Calculated properties

- C7H8ClNOZn (space group P212121, no. 19): r2SCAN+rVV10 calculated smallest direct gap 3.61 eV
- CaFe2O7B2 (space group R32, no. 155): r2SCAN+U calculated smallest direct gap 3.34 eV